{"compound": "Li4MgPt2Zn", "space_group": "P-4m2", "method": "r²SCAN", "unsigned quadrupole coupling constant (QCC) of Zn [MHz]": 0.390, "highest Zn NQR frequency [MHz]": 0.117}